Simulation summary

4H-SiC, vanadium-on-Si substitution, 4H polytype, charge -1, spin 1, on the quasi-cubic site of Si, about C3v symmetry, nucleus: V with 4 C at 2.02 to 2.06 Å, part of the defect and with the most spin by hybrid DFT (HSE06) (remark: transition-metal guests' couplings missed their lab check; the orbital term is left out, and may be large) → isotropic ⁵¹V hyperfine coupling constant -70.4 MHz, vanadium-51 axial hyperfine parameter b (with A∥ = a + 2b) 6.64 MHz